First-principles data

tetragonal (P42/nmc) HfO2 with Sc on 6.25% of the cation sites and W on 3.12% of the cation sites, stress-free, one quasi-random Hf29Sc2WO64 cell by r2SCAN+rVV10 -> effective coordination of O atoms 3.2, d_mean(O), bond length 2.120 angstrom
tetragonal (P42/nmc) Hf0.5Zr0.5O2 with Ge on 3.12% of the cation sites, stress-free, one quasi-random Zr16Hf15GeO64 cell by r2SCAN+rVV10 -> effective coordination of O atoms 3.2, d_mean(O), bond length 2.122 angstrom
V-substituted orthorhombic Pca2_1 Hf0.5Zr0.5O2 (V on 12.5% of cation sites) compensated by vacancies on 3.12% of cation sites, stress-free, Zr14Hf13V4O64 SQS supercell, one configuration by r2SCAN+rVV10 -> effective coordination of O atoms 2.8, d_mean(O), bond length 2.047 angstrom
P42/nmc-phase Hf0.5Zr0.5O2 whose cation sites are 12.5% Ga and whose O sites are 3.12% vacant, the vacancies compensating the dopant, +2% biaxial strain relative to the polar phase's (001) plane, lowest-energy orientation for this phase, one Hf14Zr14Ga4O62 SQS cell by r2SCAN+rVV10 (remark: the tetragonal cell is distorted, and is tetragonal only on average) -> effective coordination of O atoms 3.0, d_mean(O), bond length 2.096 angstrom
layered hexagonal (held flat) GaN with Be on 8.33% of the cation sites and O on 8.33% of the anion sites, stress-free, one quasi-random Ga44Be4N44O4 cell by r2SCAN+rVV10 -> effective coordination of O atoms 2.4, d_mean(O), bond length 1.793 angstrom
layered hexagonal AlN (layers constrained to be planar) co-doped with 8.33% Mg on the cation sublattice and 8.33% O on the anion sublattice, stress-free, Al44Mg4N44O4 SQS supercell, one configuration by r2SCAN+rVV10 -> effective coordination of O atoms 4.3, d_mean(O), bond length 1.972 angstrom
P21/c monoclinic phase of ZrO2 with Zn dopants on 3.12% of cation sites and W co-dopants on 3.12%, stress-free, Zr30ZnWO64 SQS supercell, one configuration by r2SCAN+rVV10 -> effective coordination of O atoms 3.4, d_mean(O), bond length 2.131 angstrom
Pca2₁ Hf0.5Zr0.5O2 with 6.25% Y on cation sites, compensated by vacancies on 1.56% of O sites, 0% biaxial strain relative to the polar phase's (001) plane, lowest-energy orientation for this phase, one Hf15Zr15Y2O63 SQS cell by r2SCAN+rVV10 -> effective coordination of O atoms 3.4, d_mean(O), bond length 2.140 angstrom
scandium and niobium co-doped tetragonal-phase HfO2 (P42/nmc), at 6.25% and 6.25% of cation sites, respectively, stress-free, Hf28Sc2Nb2O64 SQS supercell, one configuration by r2SCAN+rVV10 -> effective coordination of O atoms 3.2, d_mean(O), bond length 2.118 angstrom
monoclinic (P21/c) Hf0.5Zr0.5O2 with Ge on 6.25% of the cation sites, clamped to the polar phase's (111) plane at -2% biaxial strain, in its own lowest orientation, one quasi-random Hf15Zr15Ge2O64 cell by r2SCAN+rVV10 (remark: the monoclinic phase is strongly distorted) -> effective coordination of O atoms 3.1, d_mean(O), bond length 2.097 angstrom
monoclinic (P21/c) Hf0.5Zr0.5O2 with Ga on 18.8% of the cation sites and compensating vacancies on 4.69% of the O sites, stress-free, one quasi-random Hf13Zr13Ga6O61 cell by r2SCAN+rVV10 -> effective coordination of O atoms 3.2, d_mean(O), bond length 2.085 angstrom
monoclinic (P21/c) ZrO2 with In on 3.12% of the cation sites and Ta on 3.12% of the cation sites, stress-free, one quasi-random Zr30InTaO64 cell by r2SCAN+rVV10 -> effective coordination of O atoms 3.4, d_mean(O), bond length 2.140 angstrom
antipolar orthorhombic (Pbca) ZrO2 with Y on 12.5% of the cation sites and Nb on 12.5% of the cation sites, stress-free, one quasi-random Zr24Y4Nb4O64 cell by r2SCAN+rVV10 -> effective coordination of O atoms 3.3, d_mean(O), bond length 2.140 angstrom
monoclinic (P21/c) HfO2 where La and Sc occupy 3.12% and 3.12% of the cation sites and compensating vacancies occupy 1.56% of the O sites, stress-free, Hf30LaScO63 SQS supercell, one configuration by r2SCAN+rVV10 -> effective coordination of O atoms 3.4, d_mean(O), bond length 2.128 angstrom
layered hexagonal AlN (layers constrained to be planar) co-doped with 2.08% Be on the cation sublattice and 2.08% O on the anion sublattice, stress-free, Al47BeN47O SQS supercell, one configuration by r2SCAN+rVV10 -> effective coordination of O atoms 3.9, d_mean(O), bond length 1.955 angstrom
non-polar orthorhombic (Pbcn) Hf0.5Zr0.5O2 with Ti on 3.12% of the cation sites, stress-free, one quasi-random Zr16Hf15TiO64 cell by r2SCAN+rVV10 -> effective coordination of O atoms 2.9, d_mean(O), bond length 2.083 angstrom